Formula, Symmetry, Theory, Remark, Density of states within about 0.4 eV of the Fermi level [states/eV per atom]
NbV3Rh4In2, Amm2, OFR2, "doubtful: the average over energy may be far from the value at the Fermi level itself, and can even change the other way", 0.803